Simulation summary

| formula | space group | method | refractive index at 589 nm (E ⊥ c) | real part of the refractive index for E ∥ c at 589 nm |
|---|---|---|---|---|
| Cs2NaBi | #194 | r2SCAN+rVV10 shifted to the HSE06 gap | 2.73 | 3.38 |
| KAuBr2 | #166 | r2SCAN+rVV10 shifted to the HSE06 gap | 1.60 | 1.85 |
| Cs2U(PO4)2 | #164 | r2SCAN+U shifted to the HSE06 gap | 1.62 | 1.61 |
| KDy(SeO4)2 | #147 | r2SCAN shifted to the HSE06 gap | 1.64 | 1.67 |